Simulation summary

| Compound | Symmetry | Theory | Remark | ΔE_mix vs. Pm Zn6SSe2Te3 and Pm Mg6SSe2Te3 [meV atom⁻¹] |
|---|---|---|---|---|
| Mg5ZnSSe2Te3 | Pm | PBEsol0 | doubtful: it includes the strain energy of another functional's geometry | 17.59 |
| Mg2Zn4SSe2Te3 | Pm | hybrid DFT (HSE06) | doubtful: it includes the strain energy of another functional's geometry | 12.90 |